Calculated properties

DD-r²SCANH gives MgSiO3 perovskite a difference between the lowest direct and fundamental band gaps (E_dir − Eg) in DD-r2SCANH of 0.07 eV. r²SCAN+U predicts that Li7Mn9Rh7O32 (P1) has a crystallographic density Dx of 5.17 g/cc and a decomposition energy (negative if stable) of 8 meV/atom.